Computed values

Li5PS4Cl2 (Amm2), +1.5% uniaxial strain along [010] | DFT (r2SCAN) | unit-cell edge length a: 7.149 angstrom | lattice constant b: 10.52 angstrom | lattice parameter c: 5.908 angstrom | crystallographic density Dx: 1.979 g/cm^3 | average nearest-neighbour interatomic distance: 2.220 angstrom | d_min(Li–first shell): 2.308 angstrom
Ge5Si (Imm2) | DFT (r2SCAN) | unit-cell edge length a: 3.983 angstrom | lattice constant b: 11.94 angstrom | lattice parameter c: 5.627 angstrom | crystallographic density Dx: 4.854 g/cm^3 | average nearest-neighbour interatomic distance: 2.420 angstrom | d_min(Si–first shell): 2.401 angstrom
MgCr4O8 (F-43m), NSP calculation | DFT (PBE) | unit-cell edge length a: 7.968 angstrom | crystallographic density Dx: 4.730 g/cm^3 | average nearest-neighbour interatomic distance: 1.906 angstrom
Hf3SnO8 (Pmm2) | DFT (PBE) | unit-cell edge length a: 3.572 angstrom | lattice constant b: 7.239 angstrom | lattice parameter c: 5.313 angstrom | crystallographic density Dx: 9.455 g/cm^3 | average nearest-neighbour interatomic distance: 2.048 angstrom
BeSc3PS4 (P-43m) | DFT (PBE) | unit-cell edge length a: 5.618 angstrom | crystallographic density Dx: 2.838 g/cm^3 | average nearest-neighbour interatomic distance: 2.302 angstrom
Hf3TiO8 (Immm), -1.5% uniaxial strain along [100] | DFT (PBEsol) | unit-cell edge length a: 6.182 angstrom | lattice constant b: 6.764 angstrom | lattice parameter c: 6.759 angstrom | crystallographic density Dx: 8.359 g/cm^3 | average nearest-neighbour interatomic distance: 2.004 angstrom | d_min(Ti–first shell): 1.958 angstrom
SnSi2O6 (C2), at 3 GPa | DFT (PBE) | unit-cell edge length a: 9.074 angstrom | lattice constant b: 4.785 angstrom | lattice parameter c: 5.651 angstrom | crystallographic density Dx: 3.667 g/cm^3 | average nearest-neighbour interatomic distance: 1.665 angstrom | d_min(Si–first shell): 1.623 angstrom
InGa5As6 (P3m1) | DFT (PBEsol) | unit-cell edge length a: 4.036 angstrom | lattice parameter c: 20.04 angstrom | crystallographic density Dx: 5.361 g/cm^3 | average nearest-neighbour interatomic distance: 2.469 angstrom | d_min(As–first shell): 2.448 angstrom | longest As–X distance (X = first-shell neighbor): 2.627 angstrom
W2MoS3Se3, sheet, +1.2% uniaxial strain in its plane, at right angles to a shortest lattice vector | DFT (PBEsol) | unit-cell edge length a: 3.200 angstrom | lattice constant b: 16.83 angstrom | average nearest-neighbour interatomic distance: 2.437 angstrom | height difference Δz between the highest and lowest atoms: 3.408 angstrom | d_min(W–first shell): 2.391 angstrom | longest W–X distance (X = first-shell neighbor): 2.541 angstrom
Mg4S2SeTe (P3m1), (0001) in-plane biaxial strain of -3% | DFT (PBE) | unit-cell edge length a: 4.089 angstrom | lattice parameter c: 14.13 angstrom | crystallographic density Dx: 2.986 g/cm^3 | average nearest-neighbour interatomic distance: 2.507 angstrom | d_min(Te–first shell): 2.695 angstrom | longest Te–X distance (X = first-shell neighbor): 2.792 angstrom
Na2AgMnO3 (P42/mnm) | PBE+U | unit-cell edge length a: 9.070 angstrom | lattice parameter c: 4.616 angstrom
Pt3PdGeSi3 (Pm), +2% uniaxial strain along [010] | DFT (r2SCAN) | unit-cell edge length a: 5.626 angstrom | lattice constant b: 3.667 angstrom | lattice parameter c: 5.995 angstrom | crystallographic density Dx: 11.39 g/cm^3 | average nearest-neighbour interatomic distance: 2.432 angstrom | d_min(Pt–first shell): 2.407 angstrom